Calculated properties

GGA-PBEsol gives triclinic Br4CaCl2Li2Mg [P1, no. 1] (-1% [010] uniaxial strain) a strain energy Es of 0.254 meV/atom and a tension-positive uniaxial stress of -0.340 GPa.
GGA-PBEsol predicts that InAl3P2Sb2 [Cm] (+1% biaxial strain in the (001) plane) has a strain energy Es of 1.703 meV/atom and a mean in-plane stress σ∥ (positive = tensile) of 1.058 GPa.
LDA gives graphite (C) [P63/mmc] (+2% uniaxial strain along [1-100]) a strain energy Es of 11.09 meV/atom and a tension-positive uniaxial stress of 20.39 GPa.
GGA-PBEsol gives rocksalt indium mononitride ((110) in-plane biaxial strain of -0.8%) a strain energy Es of 1.864 meV/atom and a mean in-plane stress σ∥ (positive = tensile) of -3.002 GPa.
MACE-MPA-0 (machine-learned potential) predicts that V3Al [Pm-3n] (+1.5% uniaxial strain along [110], other dimensions held) has a strain energy Es of 1.458 meV/atom and a tension-positive uniaxial stress of 2.350 GPa.
HSE12 gives rhombohedral CGe4 [R3m, no. 160] (ε_biax = +3% in the (0001) plane, all other strains zero) a strain energy Es of 21.76 meV/atom and a mean in-plane stress σ∥ (positive = tensile) of 5.948 GPa.
GGA-PBEsol predicts that K2AgSbO4 [I-4] (+1% biaxial strain in the (001) plane) has a strain energy Es of 0.743 meV/atom and a mean in-plane stress σ∥ (positive = tensile) of 0.684 GPa.
GGA-PBEsol gives MgHgGe2As4 [I-4] (-1.2% uniaxial strain along [001]) a strain energy Es of 0.456 meV/atom and a tension-positive uniaxial stress of -0.483 GPa.
MEAM (force field) gives L12 Co3Ti ((110) in-plane biaxial strain of -2.4%) a strain energy Es of 15.35 meV/atom and a mean in-plane stress σ∥ (positive = tensile) of -8.917 GPa.
HSE predicts that rhombohedral GaIn4P2Sb3 [R3m, no. 160] ((0001) in-plane biaxial strain of -1%) has a strain energy Es of 2.170 meV/atom and a mean in-plane stress σ∥ (positive = tensile) of -1.179 GPa.
rSCAN predicts that tetragonal GeSi3 [P-4m2, no. 115] (ε_biax = +1.5% in the (001) plane, all other strains zero) has a strain energy Es of 6.111 meV/atom and a mean in-plane stress σ∥ (positive = tensile) of 3.049 GPa.
PET-MAD-S 1.6 (machine-learned potential) gives L12 ZrRh3 [Pm-3m] (+3.6% biaxial strain in the (111) plane, other dimensions held) a strain energy Es of 56.31 meV/atom and a mean in-plane stress σ∥ (positive = tensile) of 15.02 GPa.
PET-MAD-S 1.6 (machine-learned potential) predicts that tetragonal Al2As3Ga [I-4m2, no. 119] (+1% [001] uniaxial strain) has a strain energy Es of 0.521 meV/atom and a tension-positive uniaxial stress of 0.731 GPa.
vdW-DF3-opt1 gives Y2ScInN4 [P4/mmm] (+3% biaxial strain in the (001) plane, other dimensions held) a strain energy Es of 27.88 meV/atom and a mean in-plane stress σ∥ (positive = tensile) of 10.51 GPa.
LDA gives chalcopyrite zinc germanium diarsenide [I-42d, no. 122] (-3% [100] uniaxial strain) a strain energy Es of 4.741 meV/atom and a tension-positive uniaxial stress of -2.247 GPa.
r²SCAN predicts that pyrite-type PbO2 [Pa-3] (+3% shear strain between [110] and [001]) has a strain energy Es of 2.690 meV/atom and a tangential stress of 2.235 GPa.
MACE-MPA-0 (machine-learned potential) gives tetragonal Ba3Cu2O5S2Sc2 [I4/mmm, no. 139] (under uniaxial strain of -2.25% in the [001] direction, other dimensions fixed) a strain energy Es of 2.586 meV/atom and a tension-positive uniaxial stress of -2.195 GPa.
rev-vdW-DF2 predicts that RbK2NaBr4 [P2/m] (+3% biaxial strain in the (001) plane) has a strain energy Es of 4.568 meV/atom and a mean in-plane stress σ∥ (positive = tensile) of 0.607 GPa.
LC-ωPBE predicts that tetragonal As4GaIn3 [P-4m2, no. 115] ((110) in-plane biaxial strain of +1.5%) has a strain energy Es of 3.962 meV/atom and a mean in-plane stress σ∥ (positive = tensile) of 1.636 GPa.
vdW-DF2 gives Sn3Si5GeC3 [Cm] (+3% biaxial strain in the (001) plane) a strain energy Es of 19.75 meV/atom and a mean in-plane stress σ∥ (positive = tensile) of 5.054 GPa.
BEEF-vdW predicts that Cd2Zn2S3Se [Cmm2] (+3.6% uniaxial strain along [010], other dimensions held) has a strain energy Es of 7.512 meV/atom and a tension-positive uniaxial stress of 2.963 GPa.
SevenNet-l3i5 (machine-learned potential) gives hexagonal CrRh2 [P6_3/mmc, no. 194] (ε_biax = +2% in the (11-20) plane, all other strains zero) a strain energy Es of 14.41 meV/atom and a mean in-plane stress σ∥ (positive = tensile) of 8.148 GPa.
LDA gives B8 magnesium telluride ((11-20) in-plane biaxial strain of -1.5%) a strain energy Es of 3.406 meV/atom and a mean in-plane stress σ∥ (positive = tensile) of -1.430 GPa.
GGA-PBEsol predicts that monoclinic Ge2P3SbZn2 [C2, no. 5] (under uniaxial strain of -3.6% in the [010] direction, other dimensions fixed) has a strain energy Es of 10.14 meV/atom and a tension-positive uniaxial stress of -4.253 GPa.